Crystal & Symmetry & Case & Method & Remark & Result \\
\hline
TiNiSi$_{2}$ (101) surface & P4/nmm & thickness t = 9.8 Å & PET-OMat-S (machine-learned potential) & - & surface energy 1.9 J/m² \\
Mg$_{2}$VO$_{4}$ & Fd$\bar{3}$m & vanadium-site Au, sublattice concentration 1/4 & PBEsol & - & density of states within about 0.4 eV of the Fermi level 0.363 states/eV per atom; largest spin moment on one atom 0.344 μB \\
TaNb$_{14}$Mo & P4/mmm & neutral vacant Nb site (site 4 of 5), 32 atoms per supercell & PBEsol & - & density of states within about 0.4 eV of the Fermi level 1.218 states/eV per atom \\
Y$_{3}$SeS$_{2}$ & P$\bar{3}$m1 & neutral S interstitial, 24-atom cell, chemical potentials of the pure elements & r2SCAN+SOC & doubtful: it includes the strain energy of another functional's geometry & formation energy 1.3 eV \\
Pt3Ni5 & Cmmm & Au substituting for Pt (next to 8 Ni and 4 Pt), 1 in 12 & PBEsol & - & density of states within about 0.4 eV of the Fermi level 1.502 states/eV per atom; spin polarisation near the Fermi level -44.43 %; net spin moment of the cell 16.98 μB; largest spin moment on one atom 0.735 μB \\
TaSnSe$_{4}$ & C2/m & sheet, 1 ML & LDA & doubtful & work function 5.5 eV \\
MgTaRh$_{2}$ & I4/mmm & - & PBEsol & - & density of states within about 0.4 eV of the Fermi level 0.442 states/eV per atom \\
Ba$_{3}$YSb$_{3}$ & C2/c & Y-site Ti, sublattice concentration 1/4 & r²SCAN & - & lattice constant a 10.67 Å; lattice constant b 13.57 Å; lattice constant c 8.621 Å; mean distance from the doped site to its 5 nearest neighbours 2.987 Å; change in volume per atom -1.741 % \\